Calculated properties

- Ir(111) with a quarter monolayer of O adsorbed at fcc hollows in a (2×2) pattern, N atom (in C4H11NSi; bonded to 2 C and Si, and to Ir of the surface) of reacted SiH3(NEt2) (split into C4H11NSi (on Ir and O), OH (with O from the slab, with no bond to the surface) and H (on Ir)), 0.98 nm⁻² coverage: RPBE ΔSCF on r2SCAN+rVV10 geometries (remark: its lab check passed, but had no case like this; other products may be lower) N 1s core-level binding energy relative to E_F (calibrated against one experimental peak) 398.46 eV
- In2O3 (amorphous), O atom (bonded to 4 In; 3.96 Å from the defect) at an O vacancy holding two H (charge 0; as two H on metals; the missing O was bonded to 4 In; nearest metals In at 2.1 Å, In at 2.2 Å, In at 2.4 Å, In at 2.9 Å and In at 3.9 Å): HSE06 on r2SCAN geometries (remark: such values missed their lab check; a learned potential made the glass) ¹⁷O quadrupole coupling C_Q (eQV_zz/h) 2.35 MHz
- wurtzite-structure Al0.75Sc0.25N with 6.25% cation-site occupancy by hafnium and 2.08% charge-compensating metal-site vacancies, (0001) thin film, -1% epitaxial strain, one Al32Sc12Hf3N48 SQS supercell, lowest unconstrained path found for ferroelectric switching of 48 f.u.: HSE06 on r2SCAN+rVV10 geometries (remark: not checked against measurements) polarization switching barrier 61.8 meV per formula unit
- ordered Hf0.5Zr0.5O2 (space group Pc), complex of a magnesium substitutional on hafnium and a carbon substitutional on oxygen, polar orthorhombic phase, Hf and Zr in alternate (001) planes, charge -1, spin 1/2, on the O site with 2 Hf and 1 Zr at a mean 2.11 Å, about C1 symmetry, nucleus: O with 2 Hf at 2.06 to 2.38 Å and 2 Zr at 2.14 to 2.18 Å, 2.51 Å from the atom with the most spin: r2SCAN on HSE06 geometries ¹⁷O nuclear quadrupole coupling e²Qq/h -1.24 MHz, atomic spin population (Voronoi partitioning) 0.042 electrons
- surface step HCOOH* + F* → HCOO* + HF* on an Ru(0001) slab carrying 11.8 preadsorbed F atoms per nm², A = 1.02 nm²: rev-vdW-DF2 (remark: this method missed its lab check on clean surfaces' barriers; only an estimate, as no saddle converged) activation energy relative to the separately adsorbed reactants 1.11 eV
- atomic Ni incorporated interstitially in a-C:H ([H] = 36 at.%), cell average, taking the minimum-energy configuration from each cell: HSE06 on r2SCAN geometries (remark: not checked against measurements; the glass is a bond-switching model) E(+/0) - E_VBM 0.63 eV, E(0/-) - E_VBM 2.95 eV
- the reaction Si(CH3)(N(C(CH3)(NCH3))(CH3))* → SiN(C(CH3)(NCH3))(CH3)* + CH3* on Ni(111): rev-vdW-DF2 (remark: not checked against measurements) reaction energy E_rxn, non-interacting separate adsorbates 0.39 eV
- Q³ α-cristobalite SiO2(101) surface (4.9 SiOH nm⁻²), band of the bend of OH bonded to Si (mixed with the Si-O stretch of OH bonded to Si; one mode per cell) at the reacting site before the step O-HfCl3* + MeOH → O-HfCl2(OMe)* + HCl (earlier: HfCl4 binds at O-H and loses Cl as HCl), simulation cell of 1.6 nm²: rev-vdW-DF2 (remark: not checked against measurements) IR band intensity per simulation cell (electric field along the surface normal) 53 km/mol
- amorphous indium zinc oxide with an atomic In:Zn ratio of 1:1, In atom (bonded to 6 O at 2.11 to 2.31 Å) (the lower in coupling of 2 such), sample 5, generated by quenching, no defect introduced: r2SCAN with semicore states (remark: such values missed their lab check, which had only other elements; a learned potential made the glass; the sign means little, as η is near 1) nuclear quadrupole interaction constant C_Q(¹¹⁵In) -121 MHz
- GaAs (gallium(III) arsenide) (space group F-43m), Cr substituting for Ga at an undissociated screw dislocation, Burgers vector 1/2⟨110⟩, line along ⟨110⟩, core structure: glide set, reconstructed with a double period, one defect per 16.0 Å of line: r2SCAN (remark: this method missed its lab check in Si) defect–dislocation binding energy for q = -1, positive for attraction 1.08 eV, defect–dislocation binding energy for q = 0, positive for attraction 0.81 eV
- β-gallia, complex of a zinc substitutional on gallium and a zinc substitutional on gallium, charge -1, spin 1/2, on the Ga site with 4 O at a mean 1.84 Å and the Ga site with 4 O at a mean 1.84 Å, about Cs symmetry, nucleus: Zn with 4 O at 1.89 to 1.99 Å, part of the defect, 1.99 Å from the atom with the most spin, mean of 2 alike: DD-PBE0 on HSE06 geometries (remark: the isotropic part lacks core polarization) a_iso(⁶⁷Zn) -13.3 MHz, b(⁶⁷Zn) (hyperfine convention A∥ = a + 2b) -1.56 MHz
- amorphous gallium zinc oxide with an atomic Ga:Zn ratio of 2:1, Ga atom (bonded to 4 O; 2.42 Å from the defect) at an O vacancy with two H 3.4 and 5.8 Å away (charge +2; as one H on metal and a hydroxyl; the missing O was bonded to 2 Ga and 1 Zn; the metals nearest to the vacant site are Ga at 1.7 Å, Ga at 2.0 Å, Zn at 2.2 Å, Ga at 3.3 Å and Zn at 3.4 Å): HSE06 on r2SCAN geometries (remark: such values missed their lab check; a learned potential made the glass; includes a lasting rearrangement of the glass) quadrupole interaction constant C_Q of the ⁷¹Ga nucleus 18.3 MHz